DFT results

Q: What does rMS-RPBEl give for InGa5TeSe2S3 in Cm, monoclinic (remark: doubtful: it includes the strain energy of another functional's geometry)?
A: The ΔH_mix relative to InGa5TeSe5 (Cm) and InGa5TeS5 (Cm) is 4.418 meV per atom.